With WC, we obtain for CsCl-type CoSi (Pm-3m) (+1.6% uniaxial strain along [001]) a DOS within ~0.2 eV of EF of 0.842 states/eV per atom, an average vF of 2.613 10⁵ m/s, a spin polarisation in the vicinity of the Fermi level of -53.25 % and a maximum spin magnetic moment on a single atom of 0.498 μB.
Calculations on trigonal Al2Cr3MoC2 (P3m1) (+1% biaxial (10-10) strain at constant perpendicular cell length) with DFT-PBEsol yield a DOS within ~0.2 eV of EF of 0.787 states/eV per atom, an energy relative to the unstrained structure of 3.527 meV/atom and a mean in-plane stress σ∥ (positive = tensile) of 4.721 GPa.
With WC, we obtain for rhombohedral Ga5PAs4 (R-3m) (constrained to the In5PAs4 lattice) a DOS within ~0.2 eV of EF of 0.527 states/eV per atom.
Calculations on orthorhombic Al3Sb2Se (Immm) with HSE12s+SOC yield a DOS within ~0.2 eV of EF of 0.207 states/eV per atom.